{"compound": "clean m-HfO2(001)", "system": "surface Hf atom (bonded to 6 O, and to Cl of the adsorbate; 1.1 Å below the adsorbate-free surface's top heavy atom; one of 2 alike) beside intact adsorbed Si2Cl6, coverage 0.95 per nm²", "method": "HSE06 ΔSCF on r²SCAN+rVV10 geometries", "remark": "its lab check passed, but had no case like this; the surface is metastable, as it has a lower form; at best metastable, as a reacted form is lower; less sure for a transition metal in a compound", "ΔBE(Hf 4f7/2) vs. the substrate peak [eV]": 0.25}